Calculated properties

| Crystal | Symmetry | Case | Theory | Remark | Resistivity at 300 K [μΩ cm] | observed |
|---|---|---|---|---|---|---|
| tetragonal Cu6 Ir1 Pt1 | P4/mmm | - | DFT-PBEsol | - | 8.2 | - |
| Ti2C | P-3m1 | - | DFT-PBEsol | - | 21.6 | - |
| Be2Au | Fd-3m | on the lattice of Be2Cu | DFT-r2SCAN | - | 5.1 | - |
| trigonal N5 Ta1 Ti2 W2 | P3m1 | - | DFT-r2SCAN | - | 68.5 | - |
| cubic Mo3 V1 | Fm-3m | with the lattice vectors of NbMo3 | DFT-PBEsol | - | 6.2 | - |
| tetragonal Al1 Au1 Ca1 | P4/nmm | - | DFT-r2SCAN | - | 14.7 | - |
| tetragonal Pt1 Si2 Ti2 | P4/mbm | - | DFT-r2SCAN | doubtful | 110.8 | - |
| orthorhombic Ga1 Ru1 Zn1 | Pmmm | - | DFT-PBEsol | - | 7.2 | - |
| orthorhombic Cu3 Pd1 | Pmm2 | - | DFT-PBEsol | - | 3.0 | - |
| tetragonal Al1 Mo1 W2 | P4_2/mmc | - | DFT-PBEsol | - | 20.5 | - |
| fcc Pd | - | (110) plane strained biaxially by +0.8% | DFT-PBEsol | - | 8.2 | unstrained Pd (Fm-3m): resistivity 10.8 μΩ cm (293 K) |
| tetragonal Al5 Cu1 | P4/mmm | - | DFT-PBEsol | - | 4.5 | - |
| orthorhombic Al4 Pd1 Y2 Zn1 | Amm2 | - | DFT-r2SCAN | - | 40.1 | - |
| SrPtGa2Si | I4mm | on the lattice of SrPtAl2Si | DFT-r2SCAN | - | 18.4 | - |
| orthorhombic Sc1 Zr3 | Pmm2 | with the lattice vectors of YZr3 | DFT-PBEsol | - | 63.4 | - |
| tetragonal Au2 Ni1 Zn3 | P4/mmm | - | DFT-r2SCAN | - | 9.1 | - |